First-principles data

L21 GdAu<sub>2</sub>In, (110)-oriented surface, 4.9 Å film / PBEsol+SOC / DOS near E<sub>F</sub> (about ±0.2 eV) 0.890 states/eV per atom / maximum site-projected spin moment 6.698 μ_B / largest single-atom μ<sub>orb</sub> (magnitude) 0.151 μ_B
TiMoSe<sub>4</sub> (space group Cm), 2D sheet, 3 layers / rVV10 / DOS near E<sub>F</sub> (about ±0.2 eV) 0.640 states/eV per atom